Computed values

compound; system; functional; remark; change in the ferromagnetic slab's spin moment on coating [μB per molecule]
clean Co(0001); ordered monolayer of the phosphonic acid C18H39O3P (R-PO(OH)2 → RPO3H* + ½ H2, R = octadecyl), 3.81 molecules per square nanometre, with 1 in the computational cell; r²SCAN+rVV10 on rev-vdW-DF2 geometries; "not checked against measurements; uncertain by about 0.2 μB"; 0.4